First-principles data

amorphous ternary oxide containing indium and gallium in a mole ratio of 1 to 5, O atom (bonded to 2 In and 1 Ga; 3.04 Å from the defect) at an O vacancy (charge 0; the missing O was bonded to 3 Ga; nearest metals Ga at 1.4 Å, Ga at 1.8 Å, Ga at 2.2 Å, Ga at 3.4 Å and Ga at 3.4 Å); LAK on r²SCAN geometries (remark: such values missed their lab check; a learned potential made the glass); NQCC C_Q for ¹⁷O: 4.15 MHz
amorphous ternary oxide containing gallium and zinc in a mole ratio of 1 to 1, O atom (bonded to 1 Ga and 3 Zn; 3.61 Å from the defect) at an O vacancy (charge 0; the missing O was bonded to 1 Ga and 2 Zn; nearest metals Zn at 1.4 Å, Ga at 1.7 Å, Zn at 1.9 Å, Ga at 3.1 Å and Ga at 3.4 Å); LAK on r²SCAN geometries (remark: such values missed their lab check; a learned potential made the glass); NQCC C_Q for ¹⁷O: -3.17 MHz
In-Ga-Zn oxide (amorphous, 1:3:6 metal atomic ratio), O atom (bonded to 1 Ga and 3 Zn; 3.55 Å from the defect) at an O vacancy holding two H (charge +2; as one H on metal and a hydroxyl; the missing O was bonded to 4 Zn; nearest metals Zn at 1.8 Å, Zn at 2.1 Å, Zn at 2.7 Å, Zn at 2.9 Å and Ga at 3.5 Å); DFT-r2SCAN (remark: such values missed their lab check; a learned potential made the glass); NQCC C_Q for ¹⁷O: 1.76 MHz; EFG asymmetry parameter η: 0.17
In-Ga-Zn oxide (amorphous, 1:4:1 metal atomic ratio), O atom (bonded to 2 Ga and 1 Zn at 1.81 to 1.98 Å), defect-free, quenched sample 3; DFT-r2SCAN (remark: such values missed their lab check; a learned potential made the glass); NQCC C_Q for ¹⁷O: 5.27 MHz; EFG asymmetry parameter η: 0.41
amorphous In-Ga-Zn oxide (In:Ga:Zn = 2:3:1), O atom (bonded to 1 In, 1 Ga and 1 Zn; 3.99 Å from the defect) at an O vacancy (charge +2; the missing O was bonded to 2 In and 1 Ga; nearest metals In at 1.7 Å, Ga at 2.1 Å, In at 2.5 Å, Ga at 2.8 Å and Zn at 3.0 Å); DFT-r2SCAN (remark: such values missed their lab check; a learned potential made the glass; includes a lasting rearrangement of the glass); NQCC C_Q for ¹⁷O: -5.17 MHz; EFG asymmetry parameter η: 0.88
amorphous ternary oxide containing indium and zinc in a mole ratio of 2 to 1, O atom (bonded to 2 In and 2 Zn; 2.06 Å from the defect) at interstitial H (charge -1; as a hydroxyl; nearest metals In at 2.4 Å, In at 2.6 Å, Zn at 2.7 Å, Zn at 2.7 Å and In at 2.8 Å); DFT-r2SCAN (remark: such values missed their lab check; a learned potential made the glass; it may ionize in a larger cell; metals trap two of the electrons, and in HSE06 such forms are almost never as stable as charge +1); NQCC C_Q for ¹⁷O: 2.55 MHz; EFG asymmetry parameter η: 0.04
In-Ga-Zn oxide (amorphous, 1:2:1 metal atomic ratio), O atom (bonded to 3 In and 1 Ga at 1.86 to 2.32 Å), defect-free, quenched sample 5; DFT-r2SCAN (remark: such values missed their lab check; a learned potential made the glass; the sign means little, as η is near 1); NQCC C_Q for ¹⁷O: -2.46 MHz; EFG asymmetry parameter η: 0.90
amorphous ternary oxide containing gallium and zinc in a mole ratio of 1 to 2, O atom (bonded to 4 Zn; 2.71 Å from the defect) at an O vacancy holding two H (charge +2; as one H on metal and a hydroxyl; the missing O was bonded to 1 Ga and 3 Zn; nearest metals Ga at 1.7 Å, Zn at 2.3 Å, Zn at 2.8 Å, Zn at 3.0 Å and Zn at 3.4 Å); LAK on r²SCAN geometries (remark: such values missed their lab check; a learned potential made the glass; the sign means little, as η is near 1); NQCC C_Q for ¹⁷O: 1.15 MHz
amorphous ternary oxide containing indium and gallium in a mole ratio of 2 to 1, O atom (bonded to 4 In; to 3 In without the defect; 2.67 Å from the defect) at an O vacancy holding two H (charge 0; as two H on metals; the missing O was bonded to 2 In and 1 Ga; nearest metals Ga at 1.9 Å, In at 2.0 Å, In at 2.1 Å, In at 3.4 Å and In at 3.8 Å); HSE06 on r²SCAN geometries (remark: such values missed their lab check; a learned potential made the glass; the structure isn't a minimum in HSE06; includes a lasting rearrangement of the glass); NQCC C_Q for ¹⁷O: 2.59 MHz
amorphous ternary oxide containing gallium and zinc in a mole ratio of 2 to 1, O atom (bonded to 2 Ga and 1 Zn at 1.86 to 1.99 Å), defect-free, quenched sample 5; DFT-r2SCAN (remark: such values missed their lab check; a learned potential made the glass); NQCC C_Q for ¹⁷O: 3.38 MHz; EFG asymmetry parameter η: 0.49
low-density a-InGaZnO<sub>4</sub> (ρ = 5.24 g/cm³), O atom (of a hydroxyl; neighbours Zn at 2.00 Å (which has 3 O), In at 2.14 Å (5 O); H at 0.963 Å; 0.96 Å from the defect) at interstitial H (charge -1; as a hydroxyl; nearest metals Zn at 2.6 Å, In at 2.7 Å, Ga at 3.4 Å, Ga at 3.5 Å and Zn at 3.6 Å); DFT-r2SCAN (remark: such values missed their lab check; a learned potential made the glass; metals trap two of the electrons, and in HSE06 such forms are almost never as stable as charge +1; includes a lasting rearrangement of the glass); NQCC C_Q for ¹⁷O: -6.91 MHz; EFG asymmetry parameter η: 0.68
amorphous In-Ga-Zn oxide (In:Ga:Zn = 3:2:1), O atom (bonded to 3 In and 1 Ga; 2.80 Å from the defect) at an O vacancy with two H 2.1 and 4.1 Å away (charge +2; as one H on metal and a hydroxyl; the missing O was bonded to 1 In and 2 Ga; the metals nearest to the vacant site are Ga at 2.4 Å, In at 2.5 Å, Ga at 2.6 Å, In at 3.2 Å and In at 3.3 Å); HSE06 on r²SCAN geometries (remark: such values missed their lab check; a learned potential made the glass; the sign means little, as η is near 1); NQCC C_Q for ¹⁷O: -1.48 MHz
In-Ga-Zn oxide (amorphous, 3:1:1 metal atomic ratio), O atom (bonded to 4 In; 3.47 Å from the defect) at an O vacancy holding one H (charge +1; as H on metal; the missing O was bonded to 2 In and 2 Zn; nearest metals Zn at 1.7 Å, Zn at 1.8 Å, In at 2.5 Å, In at 2.7 Å and Zn at 3.6 Å); LAK on r²SCAN geometries (remark: such values missed their lab check; a learned potential made the glass); NQCC C_Q for ¹⁷O: 3.52 MHz
In-Ga-Zn oxide (amorphous, 2:1:2 metal atomic ratio), O atom (bonded to 1 In and 2 Zn at 1.94 to 2.08 Å), defect-free, quenched sample 7; HSE06 on r²SCAN geometries (remark: such values missed their lab check; a learned potential made the glass); NQCC C_Q for ¹⁷O: -3.15 MHz
amorphous ternary oxide containing indium and zinc in a mole ratio of 1 to 1, O atom (bonded to 3 In and 1 Zn; 3.16 Å from the defect) at an O vacancy holding one H (charge +1; as H on metal; the missing O was bonded to 3 In; nearest metals In at 1.9 Å, In at 2.3 Å, In at 2.6 Å, Zn at 3.3 Å and Zn at 3.3 Å); DFT-r2SCAN (remark: such values missed their lab check; a learned potential made the glass; includes a lasting rearrangement of the glass); NQCC C_Q for ¹⁷O: 2.74 MHz; EFG asymmetry parameter η: 0.61
amorphous ternary oxide containing indium and gallium in a mole ratio of 1 to 2, O atom (bonded to 2 Ga; 2.26 Å from the defect) at interstitial H (charge -1; as a hydroxyl; nearest metals Ga at 2.4 Å, Ga at 2.5 Å, Ga at 2.8 Å, In at 2.9 Å and In at 3.2 Å); LAK on r²SCAN geometries (remark: such values missed their lab check; a learned potential made the glass; metals trap two of the electrons, and in HSE06 such forms are almost never as stable as charge +1; includes a lasting rearrangement of the glass); NQCC C_Q for ¹⁷O: -4.84 MHz